First-principles data

compound & system & theory & remark & result \\
\hline
SiO2 on Si(001) (model 2) & Si atom (bonded to 4 Si at 2.33 to 2.36 Å; 2.6 Å from the defect's centre; 6.5 Å into the Si from the interface) at interstitial H (charge -1; 9.1 Å into the Si from the interface) in a stack & HSE06 ΔSCF & atoms' shifts narrowly missed their lab check; one small model of the interface; the frozen core made Si's shifts 12% too large in test molecules & Si 2p XPS chemical shift from the mean binding energy inside the defect-free silicon -0.56 eV \\
Cu2O(100) with 5.6 bridging OH per nm² (a model of copper's native oxide) & tetrakis(dimethylamido)hafnium adsorbed on a full inhibitor layer of acetylacetone (enol) (bound by Hacac + OH* → C5H7O2* + H2O; 2.8 per nm²), 1.43 nm² cell & r²SCAN+rVV10 & not checked against measurements & E$_{ads}$ of the molecule (negative = bound) -0.62 eV \\